First-principles data

Calculations on HCO* ⟶ CO* + H* on the Si-terminated ZrSi₂(021) surface (c < a < b) with r2SCAN+rVV10//rev-vdW-DF2 (remark: not checked against measurements) yield a reaction energy (each species adsorbed separately) of -0.07 eV. Calculations on an isolated Sn atom adsorbed on the basal plane of single-layer 1T-SnS₂ with transition-state theory on PBEsol with r2SCAN+rVV10's prefactor (remark: the same calculation in r2SCAN+rVV10 missed its lab check on barriers) yield a rate per path of hopping in the easiest direction (25 °C) of 4.1e+06 s⁻¹, a rate per path of hopping in the easiest direction (100 °C) of 6.1e+07 s⁻¹, a rate per path of hopping in the easiest direction (250 °C) of 1.3e+09 s⁻¹ and a rate per path of hopping in the easiest direction (400 °C) of 7.5e+09 s⁻¹. Calculations on interstitial C near the interface of Al2O3 on 4H-SiC(0001) (4.0 Å into the amorphous Al2O3 from interface 2, the C face, (000-1), of 4H-SiC against Al2O3, bonded to 1 Al + 2 O at charge +2, bonded to 5 Al at charge -4) with r²SCAN (remark: one site in one model; a metastable level in HSE06; the glass itself may hold the carrier; includes a wider rearrangement of the stack; not converged with the cell's size; its depth differs with its charge; the same calculation in HSE06 missed its lab check) yield a transition level above valence band of 4H-SiC (0/-1) of 2.57 eV and a transition level above valence band of 4H-SiC (-2/-3) of 1.76 eV. Calculations on gaseous TaI2 (name: tantalum diiodide) with binary-encounter-Bethe (BEB) theory on G0W0 levels//ωB97X-D3(BJ) (remark: not checked against measurements; a ground state's spin is unsure) yield a peak total electron-impact ionization cross section of 17.2 Å² and an electron energy at the peak of the ionization cross section of 53 eV. With HSE06 on r2SCAN geometries, we obtain for an O atom (bonded to 3 Ga; 3.24 Å from the defect) at an O vacancy with one H 2.1 Å away (charge -1; as H on metal; the missing O was bonded to 3 Ga; the metals nearest to the vacant site are Ga at 1.5 Å, Ga at 1.6 Å, Ga at 2.1 Å, Ga at 3.2 Å and Zn at 3.3 Å) in amorphous Ga-Zn oxide (Ga:Zn = 5:1) (remark: such values missed their lab check; a learned potential made the glass; metals trap two of the electrons) a quadrupole coupling C_Q of ¹⁷O of 5.58 MHz. With detailed balance with unit sticking on RPBE//rev-vdW-DF2, we obtain for CH₃NH₂ adsorbed on Al/Cu-terminated θ-CuAl₂(101) (remark: the same calculation in rev-vdW-DF2 missed its lab check on binding energies) a log10 of the desorption rate constant in s⁻¹ (200 °C) of 11.2, a log10 of the desorption rate constant in s⁻¹ (300 °C) of 12.1 and a log10 of the desorption rate constant in s⁻¹ (400 °C) of 12.6. With HSE06, we obtain for the Nb–F complex (Nb_Zr–F_O) in monoclinic ZrO₂ (charge +1, spin 1/2, on the O site with 3 Zr at a mean 2.09 Å, about C1 symmetry, nucleus: Zr with 7 O at 2.05 to 2.29 Å, 3.37 Å from the atom with the most spin) (remark: hardly checked against measurements for such a metal; the isotropic part lacks core polarization) an axial ⁹¹Zr hyperfine coupling b (A∥ = a + 2b) of -0.62 MHz. Calculations on the Ta–Ba complex (Ta_Hf–Ba_Hf) in monoclinic HfO₂ [P2₁/c] (energetically preferred configuration in each charge state) with DD-r2SCAN (remark: the spin is unsure; the pair may not be bound; the supercell may bias an open shell's anisotropy; not checked against measurements) yield a slope of the formation energy with tensile biaxial strain in the (001) plane (charge -3, Fermi level at the valence band top) of -488 meV/% and a slope of the formation energy with tensile strain under uniaxial stress along [100] (charge -3, Fermi level at the valence band top) of -261 meV/%. Calculations on N on O's site in bixbyite In2O3 [Ia-3] (charge -1, no free-carrier scattering, 1e20 defects/cm³) with r2SCAN + T-matrix and Boltzmann transport (remark: this method missed its lab check on dopants that give free carriers) yield a mean phonon-defect scattering rate from the mass change alone (0.5 THz) of 4.6e-06 ns⁻¹, a mean phonon-defect scattering rate from the mass change alone (1 THz) of 7e-05 ns⁻¹, a mean phonon-defect scattering rate from the mass change alone (1.5 THz) of 0.00034 ns⁻¹, a mean phonon-defect scattering rate from the mass change alone (2 THz) of 0.0010 ns⁻¹, a mean phonon-defect scattering rate from the mass change alone (3 THz) of 0.0037 ns⁻¹ and a mean phonon-defect scattering rate from the mass change alone (4 THz) of 0.0046 ns⁻¹. Calculations on an O monovacancy in zircon (ZrSiO₄) (M_tot = 1 μ_B at q = +1, M_tot = 0 μ_B at q = 0) with HISS (remark: one charge is never the lowest (negative U)) yield a mass-weighted displacement ΔQ between the charge states (+1/0) of 2.59 amu^½ Å and a largest displacement of an atom between the charge states (+1/0) of 0.25 Å. Calculations on a Cl atom (bonded to S; one of 2 alike) of intact adsorbed SOCl2 on 0.25 ML O(hcp)/Ru(0001)-(2×2) (adsorbed at an areal density of 0.99/nm²) with PBEsol ΔSCF on r2SCAN+rVV10 geometries (remark: not checked against measurements; at best metastable, as a reacted form is lower) yield a core-level Cl 2p3/2 binding-energy shift (relative to Cl bonded to S in gaseous SOCl2, after adding the adsorbate-free surface's work function) of -2.83 eV. With r2SCAN+rVV10 on rescaled r2SCAN geometries, we obtain for the N interstitial in HfB₂ [P6/mmm] (lowest-energy site, N coordinated by 2 B, N from NH₃ with H₂ released) (remark: not checked against measurements) a solution energy (without zero-point energy) of 4.60 eV and a solution energy (with zero-point energy from r2SCAN) of 4.20 eV.